Simulation summary

Ti3VN4 (Cmmm)
functional: rMS-RPBEl
volume: 9.4 A^3/atom

MnPtAl (P6_3/mmc)
functional: DFT-PBEsol
density of states within about 0.2 eV of the Fermi energy: 0.587 states/eV per atom
degree of spin polarisation around E_F: -37.95 %
maximum spin magnetic moment on a single atom: 3.167 μ_B

Na2TiF6 (P-31m)
functional: DFT-PBEsol
formation energy: -3.18 eV per atom

ZrFe2In5 (I4/mmm)
functional: rMS-RPBEl
magnetic moment: 0.59 μB per atom